First-principles data

Compound	Symmetry	System	Theory	Mean nearest-neighbour (NN) spacing [Å]	Slab thickness between the outermost nuclei [Å]	Shortest nearest-neighbor distance [Å]
MnBi (manganese bismuthide)	P6_3/mmc, No. 194	(10-10) surface, 14.6 Å thick film	PBEsol	2.778	13.41	2.708
w-aluminium nitride	-	(10-10) surface, 5.4 Å thick film	PBE	1.801	3.516	1.778